First-principles data

Q: What does r2SCAN on HSE06 geometries give for interstitial Mo in 4H-SiC in P63mc (4H polytype, charge +2, spin 1, about Cs symmetry, nucleus: Si with 4 C at 1.88 to 1.89 Å, 3.66 Å from the atom with the most spin, mean of 2 alike) (remark: the ground state is unsure; the isotropic part lacks core polarization)?
A: The Fermi-contact hyperfine coupling a for silicon-29 is -5.42 MHz and the anisotropic HF interaction constant b for ²⁹Si (defined by A∥ = a + 2b) is -0.78 MHz.

Q: What does DD-PBE0 on HSE06 geometries give for In at a substitutional site complexed with Au at a substitutional site in silicon (charge +1, spin 1/2, about Cs symmetry, nucleus: Si with 4 Si at 2.35 to 2.36 Å, 3.73 Å from the atom with the most spin, mean of 2 alike) (remark: the isotropic part lacks core polarization)?
A: The Fermi-contact hyperfine coupling a for silicon-29 is -10.9 MHz and the anisotropic HF interaction constant b for ²⁹Si (defined by A∥ = a + 2b) is -3.87 MHz.

Task: estimate the HSE06 result for an Ag-for-Si substitution in β-silicon nitride (charge 0, spin 3/2, about Cs symmetry, nucleus: Si with 4 N at 1.72 to 1.73 Å, 1.73 Å from the atom with the most spin, the higher in axial coupling's size of 2 such) (remark: the isotropic part lacks core polarization).
Answer: Fermi-contact hyperfine coupling a for silicon-29 8.48 MHz and anisotropic HF interaction constant b for ²⁹Si (defined by A∥ = a + 2b) -0.45 MHz